Calculated properties

[DFT-HSE06] near-interface N_O in an a-Al₂O₃/a-InGa₃Zn₂O₈ stack, layer: amorphous Al₂O₃, distance from interface 1: 1.8 Å, bonded atoms: 2 Al + 1 Ga (remark: one site in one model; includes a wider rearrangement of the stack; this method missed its lab check; includes rebonding): vertical level above valence band of amorphous InGa3Zn2O8 (charge +1 to +2) = 0.12 eV, relaxation energy after the vertical transition (charge +1 to +2) = 1.71 eV, mass-weighted displacement ΔQ between the charge states (+2/+1) = 5.9 amu^½ Å